crystal; case; functional; Wiberg bond order from Ag to the ligand's S
[Ag(S2O3)2]3− in water; "linear, singlet, ligand bound by 2 S; ligand, in any protonation state: thiosulfate"; ωB97M-V/SMD//B3LYP-D4 with no outer waters; 0.37